Electrons in the conduction band of Ba2P2Se6 [P21/c] was studied in PBEsol on HSE06 bands (remark: The mobility isn't shown to be converged with the carriers' mesh of wavevectors; The power factor isn't converged with the carriers' mesh of wavevectors), where its highest phonon energy equals 59 meV.
ScGe [Cmcm] was studied in r²SCAN, where its highest phonon energy equals 34 meV.
NbCoSi [Pnma] was studied in r²SCAN, where its highest phonon energy equals 56 meV.
Electrons in the conduction band of Al4CO4 [Cmc21] was studied in PBEsol on HSE06 bands, where its highest phonon energy equals 119 meV.